First-principles data

With r²SCAN, we obtain for cadmium diarsenide (I4₁22) (temperature: 300, doping: 18) a conductivity effective mass mc* at an electron concentration of 10¹⁸ cm⁻³ and 300 K of 0.22 m_0, a Nv*K* (n-type, n = 10¹⁸ cm⁻³, T = 300 K) of 1.8, a doping-optimised n-type power factor along the most favourable axis at room temperature for a 10 fs scattering time of 7.9 μW/(cm K²), a hole conductivity effective mass at p = 10¹⁸ cm⁻³ and 300 K of 0.54 m_0, a complexity factor Nv*K* at room temperature for hole doping of 10¹⁸ cm⁻³ of 2.6 and a maximum p-type power factor along the best axis at room temperature (τ = 10 fs) of 17.6 μW/(cm K²).

Calculations on the lutetium rhodium iodide Lu₄RhI₅ (C2/m) with r²SCAN+rVV10 yield a mean atomic volume of 32.1 Å³ per atom.

With r²SCAN, we obtain for Mo3Sb7 (Im-3m) a mean atomic volume of 22.3 Å³ per atom.

Calculations on the yttrium rhodium boride YRh₃B₂ (P6/mmm) with r²SCAN+rVV10 yield a charge-current spin polarization Pj (majority spin positive) of 0.0 %, an rms group velocity of electrons at the Fermi energy of 5.89 10⁵ m/s, a smallest principal plasma frequency of 2.92 eV, a ρλ product of 12.4 10⁻¹⁶ Ω m², a ρλ along the best axis of 5.7 10⁻¹⁶ Ω m² and a ρ × λ (worst-case axis) of 29.8 10⁻¹⁶ Ω m².

With r²SCAN, we obtain for Y₄SiS₃ (I4/mmm) a ρ of 4.49 g/cm3, an E_compound − E_competing phases of -8 meV/atom and a D(EF) of 0.31 per eV per atom.

Calculations on half-Heusler MgAuSn (F-43m) with r²SCAN yield an E_form of -0.47 eV/atom.

Calculations on the silver osmium oxide Ag₁₃OsO₆ (Fm-3c) with r²SCAN yield a maximum local moment m_max of 0.29 Bohr magnetons, a magnetisation μ0M of 0.03 T, a magnitude of the spin polarization at the Fermi level of 53 % and a magnetic energy difference ΔE = E_other − EFM (lowest-energy other order) of 6 meV per magnetic atom.

Measurements on AgBiS2 (cubic distorted rocksalt, Fm-3m) find an optical gap of 0.9 eV (bulk). Calculations on silver bismuth sulfide (Fd-3m) with r²SCAN+D4 yield a calculated band gap Eg of 1.07 eV.

With r²SCAN, we obtain for the cesium platinum phosphide CsPt₆P₂ (I4/mmm) a charge-current spin polarization Pj (majority spin positive) of 0.0 %, a smallest principal plasma frequency of 0.58 eV, a largest principal plasma frequency of 4.01 eV, a ρλ product of 27.0 10⁻¹⁶ Ω m², a ρλ along the best axis of 18.3 10⁻¹⁶ Ω m² and a ρ × λ (worst-case axis) of 604.0 10⁻¹⁶ Ω m².

With r²SCAN, we obtain for the zinc gallium titanium nitride ZnGa₂TiN₄ (P3m1) a magnetic moment per atom of 0.00 μ_B/atom.

Calculations on CdZr(BO₃)₂ (R-3) with r²SCAN+rVV10 yield a ρ of 4.91 g/cm3, an E_compound − E_competing phases of 7 meV/atom and a cohesive energy of 6.45 eV/atom.

Calculations on Cs₂GeSbAs (Ima2) with r²SCAN+rVV10 yield a mean atomic volume of 39.9 Å³ per atom.

With r²SCAN, we obtain for Li2Pd2Sn (R-3m) an E_form of -0.55 eV/atom.

Calculations on the lithium aluminum tin arsenide LiAlSn₂As₄ (I-4) with r²SCAN+rVV10 with independent particles and HSE06's gap, at long wavelengths yield a zero-frequency birefringence at the independent-particle level of 0.015 and a n(0) (IPA) of 3.21.

Calculations on calcium thiocyanate (C2/c) with r²SCAN (remark: without LO-TO splitting) yield a highest-frequency Γ mode without LO–TO splitting of 2088 1/cm.

Calculations on Mg3SiO4F2 (Pnma) with r²SCAN yield an E_form of -3.32 eV/atom.

With r²SCAN, we obtain for Ba₆ZnSn₃Nb₂O₁₈ (I4/mmm) a mean atomic volume of 14.0 Å³ per atom.

With r²SCAN, we obtain for Ta₆Cu₄Ga₃ intermetallic (Pnma) an rms group velocity of electrons at the Fermi energy of 1.70 10⁵ m/s.

Calculations on elpasolite cesium sodium lanthanum chloride (Fm-3m) with r²SCAN, of the electrons alone, at long wavelengths yield a birefringence magnitude of 0.000 and a RI of 1.630.

Calculations on Cd₂ZnTeO₆ (P2₁/c) with r²SCAN+rVV10 yield an electron effective mass of 0.23 m_0.

Calculations on palladium(II) oxychloride (I4₁/amd) with HSE06 yield a calculated band gap Eg of 2.47 eV.

With r²SCAN, we obtain for zirconium nickel tin half-Heusler (temperature: 300) a r2SCAN BTE 4ph share of heat-carrying phonon scattering at room temperature of 4 %, a mean free path above which phonons carry half of the heat at room temperature (Boltzmann transport, r²SCAN) of 47.1 nm and a r2SCAN isotope effect P = (κ_pure − κ_nat)/κ_nat on the lattice thermal conductivity at room temperature of 11.6 %.

Calculations on the tantalum palladium telluride TaPdTe₅ (Cmcm) with r²SCAN+rVV10 yield a ρ of 7.81 g/cm3, an E_compound − E_competing phases of -11 meV/atom, a cohesive energy of 3.98 eV/atom and a D(EF) of 0.24 per eV per atom.

Calculations on Sc₂OsPt intermetallic (Fm-3m) with phonons alone in r²SCAN, at 300 K yield an electron λ_mfp (300 K, r2SCAN) of 60.4 nm.

Calculations on TiCu₂Zn intermetallic (Fm-3m) with r²SCAN yield a mean atomic volume of 13.1 Å³ per atom.

With HSE06, we obtain for the strontium cadmium arsenide Sr₂CdAs₂ (Cmc2₁) a calculated smallest valence-to-conduction band separation at the same k-point of 1.25 eV.

With HSE06, we obtain for PbUO₂F₄ (P-3m1) a calculated band gap Eg of 1.80 eV.

With r²SCAN, of the electrons alone, at long wavelengths, we obtain for K₂Na(BF₄)₃ (C2) a birefringence magnitude of 0.014 and a RI of 1.294.

With r²SCAN+U+rVV10, we obtain for the thallium manganese vanadium chloride Tl₂MnVCl₆ (Fm-3m) an E_form of -1.44 eV/atom.

Calculations on Li2Ca3Al7 (R-3m) with PBEsol yield an E_form of -0.27 eV/atom.

Calculations on gallium selenide (C2/m) with r²SCAN+rVV10 yield a calculated Kane energy at the minimum direct band gap of 1.87 eV.

With r²SCAN+rVV10, we obtain for the potassium yttrium selenide KYSe₂ (R-3m) a mean atomic volume of 28.6 Å³ per atom.